DFT results

We ran r2SCAN + spin-orbit coupling on TlGeI3 [Pnma] and found that its r2SCAN gap with SOC is 1.94 eV. When LiCeIrH6 [F-43m, no. 216] is calculated with hybrid DFT (HSE06), the calculated band gap is 0.00 eV.